Q: What does HSE06 give for tetragonal ordered Hf₀.₈Ti₀.₂N(110) surface [I4/m, No. 87] (film thickness 5.0 Å)?
A: The N(E) within ~0.2 eV of EF is 0.370 states/eV per atom.

Q: What does r2SCAN give for hexagonal SmPdZn [P-62m, No. 189]?
A: The N(E) within ~0.2 eV of EF is 1.237 states/eV per atom, the DOS spin polarization near EF is 67.61 % and the largest local magnetic moment (spin contribution) is 5.333 μB.

Q: What does LDA give for tetragonal Au₂In(101) surface [I4/mcm, No. 140] (film thickness 11.4 Å)?
A: The N(E) within ~0.2 eV of EF is 0.376 states/eV per atom.

Task: estimate the SG4 result for tetragonal YRh₃P(100) surface [I4mm, No. 107] (film thickness 5.9 Å).
Answer: N(E) within ~0.2 eV of EF 0.666 states/eV per atom

Q: What does HSE06 give for tetragonal Mn₅Fe₂Ni₃(110) surface [P4/mmm, No. 123] (film thickness 4.0 Å)?
A: The N(E) within ~0.2 eV of EF is 0.378 states/eV per atom and the largest local magnetic moment (spin contribution) is 4.196 μB.

Task: estimate the LDA result for tetragonal VGa₃(100) surface [I4/mmm, No. 139] (film thickness 3.7 Å).
Answer: N(E) within ~0.2 eV of EF 1.005 states/eV per atom and largest local magnetic moment (spin contribution) 2.123 μB

Q: What does HSE06 give for tetragonal Ti₂NiZn₅(100) surface [I4/mmm, No. 139] (film thickness 7.7 Å)?
A: The N(E) within ~0.2 eV of EF is 0.382 states/eV per atom, the DOS spin polarization near EF is 5.23 % and the largest local magnetic moment (spin contribution) is 1.406 μB.

Q: What does vdW-DF-C09 give for the (001) surface of CaCrO3 [Pnma] (10.5 Å film) (remark: not the ground state)?
A: The N(E) within ~0.2 eV of EF is 0.598 states/eV per atom, the DOS spin polarization near EF is 99.97 % and the largest local magnetic moment (spin contribution) is 2.083 μB.

Task: estimate the LDA result for hexagonal MgCu₂In [P6₃/mmc, No. 194].
Answer: N(E) within ~0.2 eV of EF 0.280 states/eV per atom

Task: estimate the MS0 result for tetragonal CaPdMnGe₂(100) surface [I-4m2, No. 119] (film thickness 6.2 Å).
Answer: N(E) within ~0.2 eV of EF 0.448 states/eV per atom, DOS spin polarization near EF 21.31 % and largest local magnetic moment (spin contribution) 3.951 μB

Q: What does r2SCAN give for the (110) surface of Au3Cu2Ge [P4/mmm] (8.8 Å film) (remark: doubtful)?
A: The N(E) within ~0.2 eV of EF is 0.265 states/eV per atom.

Task: estimate the HSE06+D3(BJ) result for an ultrathin sheet of rhombohedral Ti₂PSe₂ [R-3m, No. 166] (2-layer stack).
Answer: N(E) within ~0.2 eV of EF 0.324 states/eV per atom

Task: estimate the LDA result for tetragonal SrAu₂ZnSn(100) surface [I-4m2, No. 119] (film thickness 8.8 Å).
Answer: N(E) within ~0.2 eV of EF 0.436 states/eV per atom

Q: What does r²SCAN+rVV10 give for hexagonal WCoGe(10-10) surface [P-62m, No. 189] (film thickness 10.4 Å) (remark: doubtful: the cells may differ in a second way, such as a distortion that only some of them made, so their differences needn't come from the stated change)?
A: The N(E) within ~0.2 eV of EF is 0.495 states/eV per atom, the DOS spin polarization near EF is 0.07 % and the largest local magnetic moment (spin contribution) is 1.350 μB.

Q: What does PBEsol give for SrAuP [P-6m2]?
A: The N(E) within ~0.2 eV of EF is 0.216 states/eV per atom, the isotropic shear modulus μ (Hill approximation) is 40.09 GPa, the Hill Young's modulus EH is 101.6 GPa, the second-order elastic constant C11 is 158.8 GPa, the second-order elastic constant C12 is 62.68 GPa and the second-order elastic constant C13 is 39.33 GPa.

Q: What does r²SCAN+SOC give for hexagonal HfAu₂Al(10-10) surface [P6₃/mmc, No. 194] (film thickness 11.4 Å) (remark: doubtful)?
A: The N(E) within ~0.2 eV of EF is 0.469 states/eV per atom.